First-principles data

## bare Cu(100), ordered monolayer of the phosphonic acid C12H11O3P (R-PO(OH)2 → RPO3H* + ½ H2, R = biphenyl-4-yl), 5.26 molecules per nm², 2 per cell
BEEF-vdW on rev-vdW-DF2 geometries results
remark: this kind of calculation missed its lab check; such changes were mostly too negative; a proton has passed between the heads, so the equation gives their average form
work function change upon coating: -1.49 eV